r2SCAN+rVV10 gives NaScPo2 [R-3m] a magnitude of CQ(Sc) of 2.19 MHz, a highest nuclear quadrupole resonance frequency of scandium of 0.469 MHz, an EFG Vzz (Po) of -0.94 ×10²¹ V/m² and a Po quadrupolar asymmetry parameter ηQ of 0.00.